a-InGaZnO4 (cooling rate 270 K/ps), O atom (bonded to 1 In, 1 Ga and 2 Zn at 1.92 to 2.26 Å), pristine, quenched model 3 by r²SCAN (remark: such values missed their lab check; a learned potential made the glass) => quadrupole coupling C_Q of ¹⁷O -1.00 MHz, field-gradient asymmetry η 0.70